Simulation summary

InGaZnO4:I (R3m, 2.78% substitution on the O site, [I] = 1.4×10²¹ cm⁻³) (Ga, Zn in separate layers, ordered array of neutral dopants, site adjacent to 1 Ga and 3 Zn atoms, undoped-host r2SCAN cell, SOC off) was studied in r2SCAN meta-GGA (remark: the same calculation in HSE06 missed its lab check), where its band-filling shift of the absorption edge for as many electrons in the rigid bands of the dopant-free host equals 1.350 eV, its rigid-band electron optical effective mass of the undoped host at equal carrier density equals 0.467 m_e and its unscreened plasma energy of the undoped host in the rigid-band approximation at the same electron concentration equals 2.01 eV. An O atom (bonded to 4 Zn; 3.42 Å from the defect) at interstitial H (charge +1; as a hydroxyl; nearest metals Zn at 2.3 Å, Zn at 2.4 Å, Zn at 2.4 Å, Ga at 2.6 Å and Zn at 3.1 Å) in amorphous oxide of Ga and Zn in the atomic ratio 1:5 was studied in r2SCAN meta-GGA (remark: not checked against measurements; a learned potential made the glass; includes a lasting rearrangement of the glass; without the cell's charged background, about 0.2 eV higher per unit of positive charge; with the core hole its sign may differ), where its initial-state ΔBE(O 1s) vs. the O mean in the defect-free film equals 0.47 eV and its initial-state ΔBE(O 1s) vs. the same atom without the defect equals 0.32 eV. A gold-for-aluminum substitution in aluminum nitride (charge -1, spin 1/2, about C3v symmetry, nucleus: Au with 4 N at 2.15 to 2.20 Å, part of the defect and with the most spin) was studied in r²SCAN on HSE06 geometries, where its atomic spin population (Voronoi partitioning) equals 0.376 electrons. The reaction O-H* + W(NtBu)2(NMe2)2 → O-W(NtBu)2(NMe2)* + HNMe2 (first ligand exchange) on hydroxylated HfO2 (monoclinic) (-111), 2.3 terminal + 2.3 bridging OH/nm^2 (surface cell area 1.31 nm²) was studied in transition-state theory on HSE06-D3(BJ)//r²SCAN+rVV10 (remark: r2SCAN+rVV10 missed its lab check on barriers; a lower path may exist; the products lie above the transition state), where its log10 of the rate constant in s⁻¹ from the adsorbed state at 100 °C equals 11.0, its log10 of the rate constant in s⁻¹ from the adsorbed state at 200 °C equals 11.4, its log10 of the rate constant in s⁻¹ from the adsorbed state at 300 °C equals 11.6 and its log10 of the rate constant in s⁻¹ from the adsorbed state at 400 °C equals 11.7.